DFT results

Calculations on the TiNbC(112̄0) surface in P3m1 (7.7 Å thin film) with PBE yield a density of states within about 0.2 eV of the Fermi energy of 0.842 states/eV per atom.
With RPBE, we obtain for the (001) surface of AlGaP2 in Pmmn (21.6 Å film) a density of states within about 0.2 eV of the Fermi energy of 0.376 states/eV per atom.
With PBEsol, we obtain for the (001) surface of FeB-type TiSi in Pnma (7.4 Å film) a density of states within about 0.2 eV of the Fermi energy of 1.070 states/eV per atom.
Calculations on the (110) surface of LiMg2Ag in Fm-3m (9.4 Å film) with PBEsol yield a density of states within about 0.2 eV of the Fermi energy of 0.421 states/eV per atom.